Calculated properties

X1-Lu2SiO5, substitutional Hf impurity at the Lu site (site 2 of 2), 1 of 8 replaced / r²SCAN (remark: doubtful: differences from other cells or methods may come from unequal k-meshes, smearings or other settings) / max. atomic spin moment m_s: 0.267 μB
monoclinic WO3 in P21/c, monoclinic / TPSS / calculated largest spacing between adjacent energy levels near the Fermi level: 1.739 eV / calculated energy separation between the highest filled and lowest empty states: 1.739 eV; vs lab value: band gap 2.6 eV (bulk)
Sr3SeTe2 in C2/m, monoclinic, substitutional S impurity at the Se site, 1 of 5 replaced / HSE / calculated largest spacing between adjacent energy levels near the Fermi level: 2.527 eV / calculated energy separation between the highest filled and lowest empty states: 2.527 eV
Ti-Co-Al compound TiCo5Al4 in P4/mmm, tetragonal, neutral Ti-on-Al antisite defect (next to 5 Al, 8 Co and 1 Ti), 40 atoms per supercell / GGA-PBEsol (remark: doubtful: the cells may be in different spin or electronic states, so their differences needn't come from the stated change) / spin polarisation in the vicinity of the Fermi level: 7.86 % / total spin moment per cell: 2.197 μB